Calculated properties

crystal; space group; theory; remark; E_form [eV atom⁻¹]
monoclinic AuGeTe4; C2/m; r²SCAN; -; 0.01
tetragonal Sc2Sn; I4/mmm; r²SCAN; -; -0.43
tetragonal AuCoP; P4/nmm; SOGGA; -; -0.23
tetragonal RuNiAgAl2; I4mm; PET-OMat-S (machine-learned potential); -; -0.42
Li2InAlSe4; I-42m; HSE06; -; -1.12
orthorhombic InGaB2N4; Amm2; vdW-DF-C09; doubtful: it includes the strain energy of another functional's geometry; -0.57
Mg4ZrSnO8; P2/m; SOGGA; -; -2.62
rhombohedral Cu2SiCl6; R3; HSE06+D3(BJ); -; -0.90
HgZn3Se4; P3m1; r²SCAN+SOC; doubtful: it includes the strain energy of another functional's geometry; -0.68
tetragonal HfTa2V3C6; P4/mmm; LDA; doubtful: it includes the strain energy of another functional's geometry; -0.54
rhombohedral BaMg2Au; R3m; PBEsol; -; -0.37
Pd2CuSn4; R-3m; r²SCAN; -; -0.27
rhombohedral NaAlSe2; R3m; PBEsol; -; -0.99
orthorhombic sodium tetrachlorozincate; Cmmm; WC; -; -1.55
RbAgTe; P63/mmc; HSE06; -; -0.78
Cd2Ge; Fm-3m; MS0; -; 0.09
trigonal Ta2NbTi3C3; P3m1; mBEEF; doubtful: it includes the strain energy of another functional's geometry; -0.61
orthorhombic BaCa2Zn2; Cmmm; r²SCAN+SOC; -; -0.18
rhombohedral SnTiPtSe6; R3; r²SCAN+D3(BJ); -; -0.66
tetragonal BaMgSi; P4/nmm; AM05; -; -0.40
tetragonal Ti2Si2TeSe; P4mm; PBEsol; -; -0.82
tetragonal K2MgBr2I2; I4/mmm; r²SCAN; -; -1.81
MgHg3S4; P-4m2; PBEsol; -; -0.48
tetragonal Pb3CdTe4; P4/mmm; PET-MAD-S 1.6 (machine-learned potential); -; -0.48
trigonal Hf2MoSiC4; P3m1; PBEsol; -; 0.06
rhombohedral YTiP2; R-3m; PET-MAD-S 1.6 (machine-learned potential); -; -1.50
InGaO3; R32; LDA; doubtful: it includes the strain energy of another functional's geometry; -2.04
Mg2Zr2Hg; I4/mmm; OFR2; -; -0.09
tetragonal LuPd2Ge2; I4/mmm; OFR2; doubtful: it includes the strain energy of another functional's geometry; -0.71
rhombohedral InGa5AlSb7; R3m; LDA; -; -0.14
rhombohedral In3Ga2As2Bi3; R3m; PET-MAD-S 1.6+D3(BJ) (machine-learned potential); -; -0.14
tetragonal Ir2CoNiGe8; I4/mmm; PBEsol; -; -0.24